[r²SCAN+rVV10] Sc2BiTe [Pbcm], (210) surface: surface energy = 0.92 J/m2
[r2SCAN] W3BeO7 [P63], (10-11) facet (remark: may be polar): surface energy = 1.68 J/m2
[r2SCAN] HgAsP [Pna21], (011) facet (remark: may be polar): surface energy = 0.51 J/m2
[r2SCAN] Sc2TiPt6Al3 [I4/mmm], (116) surface: surface energy = 1.26 J/m2
[r²SCAN+rVV10] Sn2In6Cd2AsP9 [C2], (50-1) facet: surface energy = 0.87 J/m2
[r2SCAN] NaGa3N3H [P3m1], (01-12) surface: surface energy = 1.58 J/m2
[r2SCAN] Ta4BaO6 [P4/mmm], (001) facet: surface energy = 1.20 J/m2
[r2SCAN] iron diantimonide [Pnnm], (110) facet: surface energy = 0.85 J/m2
[r2SCAN] CdMg23Sr6 [Fm-3m], (110) facet: surface energy = 0.69 J/m2
[r2SCAN] IrNiTa [Pnma], (011) facet, no spin: surface energy = 2.67 J/m2
[r2SCAN] scandium zirconate [P-1], (1-20) facet: surface energy = 1.16 J/m2
[r2SCAN] Pt3Ir2P10 [P21/c], (102) facet: surface energy = 1.53 J/m2
[r²SCAN+rVV10] cesium dithionate [P63mc], (0001) facet: surface energy = 0.22 J/m2
[r²SCAN+rVV10] Sn2ThN [P4/nmm], (001) facet, another cut (remark: perhaps lowered by a distortion): surface energy = 0.57 J/m2
[r2SCAN] D03 Fe3Co [Fm-3m], (211) surface: surface energy = 2.79 J/m2
[r²SCAN+rVV10] Cd2MgRbCsTe4 [Pbam], (001) facet (remark: may be polar): surface energy = 0.71 J/m2